Computed values

cubic NiAl(111) on hexagonal MoTe₂(0001) was studied in r²SCAN+rVV10 (remark: this method failed a lab check: work of separation), where its work of separation equals 1.08 J/m².